Calculated properties

Zr2NbSi2 in P4/mbm, -2.4% uniaxial strain along [110] | DFT-PBEsol | calculated bandgap 0.00 eV
tetragonal CClP in I4mm, #107 | HSE06+D3 | calculated bandgap 4.44 eV
hexagonal titanium cobalt silicide (TiCoSi) in P6̄2m, #189, +0.75% shear strain between [11-20] and [0001] | DFT-PBEsol | calculated bandgap 0.00 eV
monoclinic Nb₂CrMn₃Ni₆ intermetallic in C2/m, #12, on the lattice of Nb2CrMn3Ru6 | DFT (LDA) | calculated bandgap 0.00 eV